Q: What does r2SCAN+rVV10 give for the reaction NH2* + aniline → NHPh* + NH3 (surface group's replacement) on β-Si$_{3}$N$_{4}$(10$\bar{1}$0) functionalized with 4.5 NH$_{2}$ and 4.5 NH per square nanometer (calculated in a cell of 1.32 square nanometers)?
A: The length of the newly formed Si–N bond in the product is 1.75 Å.